First-principles data

* CH<sub>4</sub> over Pt(111) partly covered by a (2×2) O adlayer of one-quarter monolayer in fcc threefold hollows, molecular adsorption, coverage 0.94 nm⁻²: r2SCAN+rVV10 shortest nonbonded distance from adsorbate H to surface Pt 2.41 Å, largest change in C-H bond length on adsorption 0.013 Å